r2SCAN predicts that Be2SeS (P-4m2) (remark: signs depend on the cell's orientation) has an optical-phonon contribution to the Pockels tensor element r13 of 0.73 pm/V and an optical-phonon contribution to the Pockels tensor element r51 of 0.73 pm/V.
r2SCAN + SOC gives tetragonal V₂Pd₉Ga (P4/mmm, no. 123) a m_orb(V) for M ∥ c of 0.002 Bohr magnetons and an orbital moment of V for a-axis magnetisation of 0.007 Bohr magnetons.
r2SCAN gives rhombohedral Bi₂MgSnO₆ (R3, no. 146) a one-dimensional rms displacement of Bi atoms at 298 K of 0.082 Å, a one-dimensional rms displacement of Mg atoms at 298 K of 0.079 Å, a one-dimensional rms displacement of Sn atoms at 298 K of 0.066 Å and a one-dimensional rms displacement of O atoms at 298 K of 0.088 Å.
r2SCAN+rVV10 predicts that cubic Rb₂LiAmCl₆ (Fm3̄m, no. 225) has a magnetisation μ0M of 0.25 T.
r2SCAN predicts that the 197Au nuclear gamma resonance (NGR) spectrum of tetragonal Ca₅Pd₄Au (P4/mmm, no. 123) has a Mössbauer quadrupole splitting of gold of -0.07 mm/s.
r2SCAN shifted to the HSE06 gap predicts that triclinic AgCuCd₂F₈ (P1̄, no. 2) has an absorption threshold for vertical transitions at α = 10 μm⁻¹ of 5.09 eV.
r2SCAN + SOC gives trigonal Ge₂Sb₂Se₅ (P3̄m1, no. 164) (remark: The undoped crystal's own electrons and holes change the coefficient by 10 μV/K or more up to 10¹⁸ per cm³ at 600 K and up to 10¹⁹ at 900 K, and the second set's often at heavier doping and lower temperature too. Those values hang on the gap, and on giving electrons and holes the same relaxation time. r2SCAN usually makes a gap too narrow. HSE06 gives these bands a gap of 0.38 eV) an intrinsic thermopower at 300 K with a scattering rate proportional to the density of states of 27 μV/K and an intrinsic thermopower at 600 K with a scattering rate proportional to the density of states of -2 μV/K.
r2SCAN gives monoclinic Sc₄CoSb (C2/c, no. 15) a magnitude of CQ(Sb) of 162 MHz and a highest Sb NQR frequency of 48.2 MHz.